Simulation summary

- monoclinic La₃NOS₂ (C2/m): MACE-MPA-0 (machine-learned potential) Voigt–Reuss–Hill shear modulus 36.06 GPa, Hill-averaged Young's modulus 92.05 GPa, polycrystalline Poisson's ratio ν (Hill average) 0.276, longitudinal wave velocity of the polycrystalline aggregate 4.724 km s⁻¹, polycrystalline transverse sound velocity 2.626 km s⁻¹, Debye temperature from elastic constants 305.4 K
- Ni3Ge2 (R-3m): LDA (remark: doubtful: it includes the strain energy of another functional's geometry) ΔEf -0.3 eV per atom
- tetragonal NiPtY₂C (P4/mmm), neutral V_Pt, 30-atom supercell, referenced to the pure elements: LDA (remark: doubtful: it includes the strain energy of another functional's geometry) defect formation energy 2.1 eV
- monoclinic W₂Nb₂S₃Se₅ (Pm): r2SCAN+D3(BJ) lattice parameter a 5.779 Å, unit-cell edge length b 3.340 Å, cell length c 12.68 Å
- Ta2MoS5Se (Cm), sheet, 1 layer: LDA (remark: doubtful) workfunction 6.1 eV
- Zr2Ta3Ir (P63/mmc), neutral Ta-on-Ir antisite, 36-atom cell: r2SCAN+SOC (remark: doubtful: the average over energy may be far from the value at the Fermi level itself, and can even change the other way) density of states N(E) averaged over approximately EF ± 0.4 eV 0.721 states/eV per atom
- rhombohedral SnGe₈C(112̄0) (R3m), slab thickness = 3.9 Å: r²SCAN mean nearest-neighbour distance 2.310 Å, film thickness (nucleus to nucleus) 3.746 Å, minimum interatomic distance 1.904 Å
- MoNi5 (F-43m), Ti substituting for Mo, 1 in 4: MACE-MPA-0 (machine-learned potential) substitution energy -1.5 eV
- tetragonal ZnIr₄Ca₂Ge₃ (P4̄m2), neutral V_Ir (site 3 of 3), supercell size: 30 atoms: BEEF-vdW density of states N(E) averaged over approximately EF ± 0.4 eV 0.391 states/eV per atom
- rhombohedral Zn₃Mg₅O₈ (R3̄m), Cu_Mg (site 2 of 3), Cu doping level: 20%: SCAN+rVV10 total spin magnetic moment of the cell 1 μ_B, maximum local spin moment 0.664 μ_B
- RaAlO6I (P312), neutral O interstitial, 27-atom cell, from the pure elements: SCAN (remark: doubtful: it includes the strain energy of another functional's geometry) defect formation energy 2.7 eV
- monoclinic scandium sesquitelluride(010) (C2/c), slab thickness = 18.3 Å: SevenNet-l3i5 (machine-learned potential) surface energy γ 0.3 J m⁻²